RPBE run on Mo2N [I41/amd] (remark: not checked against measurements; the phonons aren't converged; the lattice has imaginary phonons at 295 K in one or more functionals) finished: resistivity–mean free path product for transport along a, constant-λ approximation = 7.71 ×10⁻¹⁶ Ω m², ρλ along the c axis at constant λ = 8.61 ×10⁻¹⁶ Ω m², direction-averaged ρ₀λ product (constant mean free path approximation) = 7.99 ×10⁻¹⁶ Ω m²